Calculations on cubic NaCu₂ (Fd-3m) with r2SCAN yield an electrical resistivity at 300 K of 5.7 micro-ohm cm.
Calculations on monoclinic Pb₂Ge₂SeSTe₂ (Pm) with N12 yield a formation energy of -0.22 eV/atom.
Calculations on ZnGeP2 (I-42d) (on the lattice of ZnGeAs2) with HSE06 yield a calculated bandgap of 1.39 eV. In the lab, unstrained ZnGeP2 (I-42d) shows a band gap of 2.2 eV.
Calculations on AuNO2F6 (P2/m) with r2SCAN+D3(BJ) yield a unit cell dimension b of 5.519 angstrom, a mass density of 4.590 g/cc, a lattice parameter β (conventional cell) of 91.37 deg, a shortest Au nearest-neighbour distance of 1.907 angstrom and a d_max from Au to its first coordination shell of 1.909 angstrom.
With HSE06, we obtain for monoclinic Cu₃Sn₄ (C2/m) a DOS within ~0.2 eV of EF of 0.334 states/eV per atom, a VRH shear modulus G of 28.38 GPa, a Young's modulus (Voigt–Reuss–Hill average) of 75.38 GPa, a Poisson's ratio (Hill) of 0.328, a longitudinal sound velocity vl (polycrystalline) of 3.783 km/s and a transverse sound velocity vt of the polycrystalline aggregate of 1.913 km/s.
Calculations on beta-Co₂As₂O₇ (C2/m) with HSE06 (remark: without LO-TO splitting) yield an ω_max(Γ) of 1022 cm^-1.
With mBEEF, we obtain for hexagonal CsVCl3 (P63/mmc) (remark: not the ground state) a calculated bandgap of 1.79 eV.
With HSE06, we obtain for tetragonal NbW₃ (P4/mmm) a mean atomic volume of 16.2 Å³ per atom.